Compound; System; Theory; Remark; NQCC C_Q for ¹⁷O [MHz]; EFG tensor asymmetry
amorphous InGaZnO4; "O atom (of a hydroxyl; neighbours Zn at 1.96 Å (which has 5 O), Zn at 2.10 Å (4 O), In at 2.25 Å (5 O); H at 0.978 Å; 0.98 Å from the defect) at interstitial H (charge -1; as a hydroxyl; nearest metals Zn at 2.4 Å, In at 2.6 Å, In at 2.6 Å, Zn at 2.8 Å and In at 3.2 Å)"; r2SCAN; "such values missed their lab check; a learned potential made the glass; it may ionize in a larger cell; metals trap two of the electrons, and in HSE06 such forms are almost never as stable as charge +1; includes a lasting rearrangement of the glass"; -5.43; 0.34